Simulation summary

When SrAu2SnSe4 (I222) is calculated with MVS, the computed VBM–CBM gap is 0.7 eV.

We ran r²SCAN on a (1 0 0)-oriented Al2 Cu1 Ni3 surface (Cmmm, #65) (thickness t = 5.2 Å) and found that its computed VBM–CBM gap is 0.0 eV.

We ran GGA-PBEsol on a (1 0 0)-oriented Ga1 La2 Ni1 Si2 surface (Imm2, #44) (thickness t = 6.2 Å) and found that its computed VBM–CBM gap is 0.0 eV.

When a slab model of the (11-20) surface of Au4 In1 Mg1 Sc2 (film thickness ~12 Å, {110}-oriented with respect to the parent cubic axes, Ga in place of the outermost In) is calculated with HSE, the computed VBM–CBM gap is 0.0 eV.